| formula | space group | system | functional | remark | result |
|---|---|---|---|---|---|
| TiPtSi | Pnma | (210) surface | RPBE | on (210), O next to Ti, H to Pt and Ti | dissociation barrier of adsorbed H$_{2}$O (RPBE) 0.57 eV; transition-state energy E$_{TS}$ for dissociative adsorption of H$_{2}$O with the RPBE functional -0.12 eV; DFT-RPBE energy of side-by-side H$_{2}$O dissociation products -1.28 eV |
| hexagonal Al$_{3}$Ir (10-10) surface | P6$_{3}$/mmc | - | RPBE | on (10−10), nearest to Al | dissociation barrier of adsorbed H$_{2}$O (RPBE) 0.29 eV; transition-state energy E$_{TS}$ for dissociative adsorption of H$_{2}$O with the RPBE functional -0.13 eV |
| rhombohedral Cu$_{4}$BaGe$_{2}$ (0001) surface | R-3m | - | RPBE | on (0001), O next to Ba, H to Ba and Ge | dissociation barrier of adsorbed H$_{2}$O (RPBE) 0.28 eV; transition-state energy E$_{TS}$ for dissociative adsorption of H$_{2}$O with the RPBE functional -0.30 eV; DFT-RPBE energy of side-by-side H$_{2}$O dissociation products -1.39 eV |
| GdCo4Sn6 | I-42m | (101) surface | RPBE | on (101), O next to Gd, H to Co and Gd | dissociation barrier of adsorbed H$_{2}$O (RPBE) 0.38 eV; transition-state energy E$_{TS}$ for dissociative adsorption of H$_{2}$O with the RPBE functional -0.351 eV; DFT-RPBE energy of side-by-side H$_{2}$O dissociation products -1.63 eV |
| orthorhombic NiY$_{3}$ (010) surface | Pnma | - | RPBE | on (010), nearest to Ni and Y | dissociation barrier of adsorbed H$_{2}$O (RPBE) 0.23 eV; transition-state energy E$_{TS}$ for dissociative adsorption of H$_{2}$O with the RPBE functional -0.49 eV; DFT-RPBE energy of side-by-side H$_{2}$O dissociation products -2.51 eV |
| alpha2-trititanium aluminide (0001) surface | - | - | RPBE | on (0001), next to Ti | dissociation barrier of adsorbed H$_{2}$O (RPBE) 0.20 eV; transition-state energy E$_{TS}$ for dissociative adsorption of H$_{2}$O with the RPBE functional -0.28 eV |
| orthorhombic CoScGe (101) surface | Pnma | - | RPBE | on (101), O next to Sc, H to Co and Sc | dissociation barrier of adsorbed H$_{2}$O (RPBE) 0.23 eV; transition-state energy E$_{TS}$ for dissociative adsorption of H$_{2}$O with the RPBE functional -0.446 eV |
| tetragonal Hf$_{3}$Sb (110) surface | I-4 | - | RPBE | on (110), next to Hf | dissociation barrier of adsorbed H$_{2}$O (RPBE) 0.14 eV; transition-state energy E$_{TS}$ for dissociative adsorption of H$_{2}$O with the RPBE functional -0.457 eV; DFT-RPBE energy of side-by-side H$_{2}$O dissociation products -2.89 eV |
| Sc4TiN5 | C2/m | (31-2) surface | RPBE | on (31−2), O next to Sc, H to N and Sc | dissociation barrier of adsorbed H$_{2}$O (RPBE) 0.10 eV; transition-state energy E$_{TS}$ for dissociative adsorption of H$_{2}$O with the RPBE functional -0.26 eV |
| Ni2TaAl | Fm-3m | (110) surface | RPBE | on (110), O next to Ta, H to Ni and Ta | dissociation barrier of adsorbed H$_{2}$O (RPBE) 0.38 eV; transition-state energy E$_{TS}$ for dissociative adsorption of H$_{2}$O with the RPBE functional -0.36 eV; DFT-RPBE energy of side-by-side H$_{2}$O dissociation products -2.14 eV |
| B2 ZnY (110) surface | Pm-3m | - | RPBE | on (110), O nearest to Y, H to Zn | dissociation barrier of adsorbed H$_{2}$O (RPBE) 0.28 eV; transition-state energy E$_{TS}$ for dissociative adsorption of H$_{2}$O with the RPBE functional -0.29 eV |